DFT results

the reaction Ru(tmm)(CO)3* + O* → Ru(tmm)(CO)2* + CO2* on Ru(0001) precovered with 5.0 O per nm², 1.59 nm² cell, tmm: trimethylenemethane
functional: r2SCAN+rVV10//rev-vdW-DF2
remark: the same calculation in rev-vdW-DF2 missed its lab check on clean surfaces' barriers
ΔE‡ from the separately adsorbed reactants: 1.51 eV

a-InGaZnO4 (low density, 5.24 g/cc), O atom (bonded to 3 In; 3.97 Å from the defect) at interstitial H (charge -1; as a hydroxyl; nearest metals Zn at 2.4 Å, In at 2.6 Å, In at 3.0 Å, Ga at 3.2 Å and Ga at 3.2 Å)
functional: HSE06 on r2SCAN geometries
remark: such values missed their lab check; a learned potential made the glass; metals trap two of the electrons, and in HSE06 such forms are almost never as stable as charge +1; includes a lasting rearrangement of the glass
¹⁷O C_Q: 5.84 MHz

amorphous In-Ga-Zn oxide (In:Ga:Zn = 2:1:1), O atom (bonded to 1 In, 1 Ga and 1 Zn at 1.83 to 2.11 Å), defect-free, quenched sample 7
functional: LAK on r2SCAN geometries
remark: such values missed their lab check; a learned potential made the glass
¹⁷O C_Q: 2.67 MHz

*SiF3N(CH3)2 → *N(CH3)2 + *SiF3 on the Si-terminated (10-12) facet of TaSi2
functional: optB88-vdW//rev-vdW-DF2
remark: the same calculation in rev-vdW-DF2 missed its lab check
activation energy (Ea) relative to the adsorbed reactant state: 0.43 eV
energy of the activated complex relative to the reactant in the gas phase: -0.23 eV

amorphous In-Ga-Zn oxide (In:Ga:Zn = 1:3:2), Ga atom (bonded to 4 O; 3.50 Å from the defect) at an O vacancy holding two H (charge 0; as two H on metals; the missing O was bonded to 1 Ga and 3 Zn; nearest metals Ga at 1.8 Å, Zn at 2.0 Å, Zn at 2.2 Å, Zn at 2.2 Å and Ga at 3.0 Å)
functional: r2SCAN meta-GGA
remark: such values missed their lab check; a learned potential made the glass
C_Q(⁷¹Ga): -14.0 MHz
ηQ: 0.73

Mo(NH)Cl(a) + H(a) → Mo(NH)(a) + HCl(a) step on a β-Mo2N(001) slab with both Mo and N in the terminating layer
functional: r2SCAN+rVV10//rev-vdW-DF2
remark: the same calculation in rev-vdW-DF2 missed its lab check; the program warned about an electronic state; probably too high; only an estimate, as no saddle converged
ΔE‡ from the separately adsorbed reactants: 3.09 eV

NbAs (niobium monoarsenide) [I41md, No. 109], unsupported nanowire of diameter 1.25 nm with its axis along [100], made, 24 atoms per repeat, as Nb12As12, 300 K, current along the wire
functional: PBEsol + non-self-consistent spin-orbit coupling on rescaled r2SCAN geometries
remark: not checked against measurements; partly reconstructed from the ideal cut; functionals differ widely on its moments; its moments gain little, and may vanish with more k-points
ballistic-limit conductance (chemical potential shift Δμ = -0.2 eV): 4.37 G₀
ballistic-limit conductance (chemical potential shift Δμ = -0.1 eV): 2.92 G₀
ballistic-limit conductance (chemical potential shift Δμ = +0.1 eV): 2.70 G₀
ballistic-limit conductance (chemical potential shift Δμ = +0.2 eV): 2.66 G₀

Cl-terminated m-HfO2(-111) (9.2 Cl nm⁻²), top Hf atom (originally bonded to 4 O and 3 Cl) carrying 2 Br (the surface has 2 Cl fewer), 1.31 nm² cell
functional: r2SCAN+rVV10
remark: includes the strain of a crowded layer
atoms-in-molecules (AIM) Bader charge of Hf: 2.44 e
net Bader charge of all ligands: -1.17 e
outward movement of the Hf atom: 2.63 Å
shortest bond distance from the Hf atom to the surface: 2.07 Å
number of remaining Hf–surface bonds: 3

missing oxygen atom in amorphous In-Ga-Zn oxide with In, Ga and Zn in the atomic ratio 3:2:1, 174-atom sample no. 1, Fermi level at the conduction band minimum, against ½O2
functional: r2SCAN meta-GGA
remark: a learned potential made the glass; not checked against measurements
lowest defect formation energy over all sites, charge state +2: 2.15 eV
lowest defect formation energy over all sites, charge state 0: 2.56 eV

Nb2N [P-31m], H migration by the interstitial mechanism, no tunneling, in the fastest direction, within the (001) plane
functional: RPBE + harmonic transition-state theory on rescaled r2SCAN geometries and vibrations
remark: not checked against measurements; reaching this path from the most stable site may cost more
log₁₀[D(100 °C)/(m² s⁻¹)]: -14.0
log₁₀[D(400 °C)/(m² s⁻¹)]: -10.5
log₁₀[D(800 °C)/(m² s⁻¹)]: -9.0
effective activation energy of diffusivity, −kB d(ln D)/d(1/T), at 400 °C: 0.56 eV
log10 D0 (D0 in m²/s, T = 400 °C): -6.3

Si_Sn defect in a free-standing 1T-SnS2 monolayer
functional: HSE06 hybrid DFT
remark: such sites, shapes and spins missed their lab check
N_↑ − N_↓ (q = 0): 0.0 μ_B
nearest-neighbor Si–S distance in charge state 0: 2.36 Å
q_Bader(Si), charge state 0: 2.44 e

S substituting for Al at the coincidence interface of Al-terminated θ-CuAl2(001) with O-terminated α-quartz SiO2(0001), most stable site, one solute atom per 1.08 nm², matched at 3:5 surface cells, rotated by 15°, SiO2 strained by 3.5% and -0.4%
functional: r2SCAN meta-GGA
remark: an idealized interface, with no sites tried inside the SiO2; the partner has distorted
distance between the sulfur solute and its closest aluminum neighbor: 2.19 Å
distance between the sulfur solute and its closest copper neighbor: 2.49 Å
distance between the sulfur solute and its closest oxygen neighbor: 3.01 Å
atoms-in-molecules (AIM) charge of the S solute atom: -1.43 e
V_Voronoi of the S solute: 19.8 Å3

t-phase HfO2 (P42/nmc) with 18.8% Ga (cation-site basis) and 4.69% compensating O vacancies (O-site basis), stress-free, one quasi-random Hf26Ga6O61 cell
functional: r2SCAN meta-GGA
remark: not checked against measurements; the tetragonal cell is distorted, and is tetragonal only on average
shortest edge length of the pseudo-cubic unit cell: 5.040 Å
intermediate edge length of the pseudocubic cell: 5.071 Å
length of the longest pseudocubic cell edge: 5.163 Å

gaseous CoH(CO), name: carbonylhydridocobalt
functional: PBE0-D3(BJ)//ωB97X-D3(BJ)
remark: not checked against measurements
vertical IE: 8.75 eV
vertical EA: 0.78 eV

diamond-cubic Ge [Fd-3m], interstitial Ni, in its lowest form at each charge
functional: HSE06 hybrid DFT
P_min (q = 0), lowest principal value of the elastic dipole tensor Pij (P > 0 for expansion): 2.3 eV
middle principal value of the elastic dipole tensor Pij at q = 0 (positive = expands the crystal): 2.3 eV
highest principal component of the elastic dipole tensor, P_max (charge state 0, positive for expansion of the host): 4.7 eV

an isolated pair of neutral B and Ba atoms, lowest electronic state found, classical scattering by the repulsive part of the potential, Ba striking B at rest, by laboratory energy
functional: scalar-relativistic r2SCAN
remark: not checked against measurements
nuclear stopping cross-section εn at an incident energy of 1370 eV: 556 eV Å²
nuclear stopping cross-section εn at an incident energy of 4111 eV: 901 eV Å²
nuclear stopping cross-section εn at an incident energy of 13704 eV: 1360 eV Å²
nuclear stopping cross-section εn at an incident energy of 41111 eV: 1720 eV Å²

alpha-aluminum(III) oxide [R-3c, No. 167], C–vacancy complex (C_Al–V_Al), charge -1, spin 1/2, about C1 symmetry, nucleus: Al with 6 O at 1.83 to 1.98 Å, 1.93 Å from the atom with the most spin
functional: PBEsol on HSE06 geometries
remark: the isotropic part lacks core polarization
isotropic hyperfine parameter a for ²⁷Al: -13.0 MHz
²⁷Al dipolar hyperfine coupling b (A∥ = a_iso + 2b): 0.97 MHz

4H-SiC [P63mc], P on Si's site next to a vacancy of C, in its lowest form at each charge
functional: DD-r2SCAN
remark: its two charges lie on unlike sites or axes; not checked against measurements
ε(+/0) − Ev: 2.25 eV
pressure derivative of the (+1/0) level position above the valence-band maximum: -1 meV/GPa
pressure coefficient of EC − ε(+1/0): 4 meV/GPa

gas-phase reaction Al(NMe2)(OH)2 → Al(OH)2 + NMe2
functional: CCSD(T)//PBE0-D3(BJ)
remark: not checked against measurements
BDE_298: 390.7 kJ/mol

bilayer of α-In2Se3 (fourfold side up) on α-In2Se3 (fourfold side down) in AbBcA AcBbA stacking, at -1% biaxial strain, sites lettered from the bottom, anions in capitals
functional: r2SCAN+rVV10
remark: not checked against measurements; a layer's own planes slip at some shifts, so it may keep its form only by symmetry
relative stacking energy (AbBcA BaCcB set to zero): 94.67 meV per unit cell
d_int (distance between the layers' facing atomic planes): 3.880 Å

bare hexagonal La2O3(0001), reaction La* + 3 HCOOH(g) → La vacancy holding 3 H + La(HCOO)3(g) at a top La atom (originally bonded to 6 O), 1.20 nm² cell
functional: HSE06-D3(BJ)//r2SCAN+rVV10
remark: r2SCAN+rVV10 missed its lab check on which materials etch
overall energy of reaction per atom etched: -1.19 eV

Ir(111)-(2×2) with 0.25 ML of O in fcc sites, C atom (in C4H10Al; bonded to 2 H, C and Al, and to Ir of the surface) of reacted AlEt3 (split into C4H10Al (on Ir and O) and C2H5 (on O)), coverage 0.98 per nm²
functional: PBEsol ΔSCF on r2SCAN+rVV10 geometries
remark: its lab check passed, but had no case like this; other products may be lower
C 1s XPS peak position on a Fermi-referenced binding-energy scale calibrated with one measured line: 283.91 eV

P42/nmc ZrO2 containing 12.5 cation% Y, 6.25 cation% Ti and compensating vacancies on 3.12% of O sites, stress-free, one quasi-random Zr26Y4Ti2O62 cell
functional: r2SCAN+rVV10
remark: not checked against measurements
shortest edge length of the pseudo-cubic unit cell: 5.097 Å
intermediate edge length of the pseudocubic cell: 5.124 Å
length of the longest pseudocubic cell edge: 5.149 Å

non-crystalline In–Ga–Zn oxide with [In]:[Ga]:[Zn] = 4:2:3, metal with a share of the trapped electrons at interstitial H (charge -1; with two electrons trapped on metals)
functional: r2SCAN meta-GGA
remark: such values missed their lab check, which had only other elements; a learned potential made the glass; most sites may ionize in a larger cell; some sites include a lasting rearrangement of the glass; most sites are probably less stable than at charge +1
28-site mean of the magnitude of C_Q = eQV_zz/h for In-115 where the atom in question is In: 257 MHz
minimum magnitude of the ¹¹⁵In quadrupolar coupling constant C_Q over 28 In sites: 74 MHz
largest absolute ¹¹⁵In quadrupole coupling constant C_Q among 28 sites where the atom is In: 418 MHz
spread (1 s.d.) in the absolute value of the nuclear quadrupole coupling constant C_Q of ¹¹⁵In among 28 sites where the atom is indium: 96 MHz
8-site mean of the magnitude of C_Q = eQV_zz/h for In-115 bound to 3 O: 329 MHz
15-site mean of the magnitude of C_Q = eQV_zz/h for In-115 bound to 4 O: 259 MHz